lithium yttrium tungstate in P2/c, monoclinic, neutral Li monovacancy (V_Li), 48-atom cell, from the pure elements
functional: r2SCAN+D3(BJ)
formation energy: 6.08 eV

Ca6Sr2Si3Ge in Pm, monoclinic
functional: hybrid DFT (HSE06)
energy of mixing from SrCa3Ge2 and SrCa3Si2 in the Pmc21 structure: -0.124 meV/atom

K2CaMgAs2 in P-4m2, Si substituting for As, 1 in 8
functional: DFT-PBEsol
net spin moment of the cell: 1 μB
largest spin moment on one atom: 0.412 μB

barium metatantalate in C2/m, monoclinic, (010) facet, 7.8 Å film
functional: HISS+SOC
calculated band gap: 6.04 eV
experiment: bulk BaTa2O6 (orthorhombic): band gap = 4.1 eV

W3Ta2 in P4/mmm, tetragonal, vanadium substituting for W (site 3 of 4), 1 in 24
functional: DFT (r2SCAN)
lattice constant a: 3.208 Å
lattice constant c: 16.07 Å
mean distance from the doped site to its 14 nearest neighbours: 2.945 Å
change in volume per atom: -0.325 %

Cd2As2O7 in P-1
functional: DFT (r2SCAN)
density: 5.295 g/cm³
mean distance to the nearest neighbour: 1.790 Å
lattice constant a: 4.893 Å
lattice constant b: 5.734 Å
lattice constant c: 11.45 Å
mean distance from Cd to its 5 nearest neighbours: 2.288 Å

InNi6Ta in P4/mmm, tetragonal
functional: DFT-PBEsol
remark: doubtful: the average over energy may be far from the value at the Fermi level itself, and can even change the other way
density of states within about 0.4 eV of the Fermi level: 0.450 states/eV per atom

HfNi2Si2 in I4/mmm, Bi substituting for Ni, 25% Bi
functional: optB88-vdW
density of states within about 0.4 eV of the Fermi level: 0.470 states/eV per atom

Fe3V2Ta in P4/mmm, tetragonal, neutral vanadium monovacancy (v_V), 24-atom cell
functional: DFT (r2SCAN)
remark: doubtful
density of states within about 0.4 eV of the Fermi level: 0.749 states/eV per atom

Al2BAs3 in Imm2, (010) surface, 11.4 Å film
functional: hybrid DFT (HSE06)
electron affinity: 3.78 eV

Al2In2N3P in P3m1, trigonal
functional: DFT (r2SCAN)
volume: 14.8 Å³/atom

SnCuLa3Se7 in P6_3, hexagonal, Bi substituting for Se (Bi_Se) (site 1 of 3), 1 in 14
functional: DFT (LDA)
net spin moment of the cell: 1 μB
largest spin moment on one atom: 0.537 μB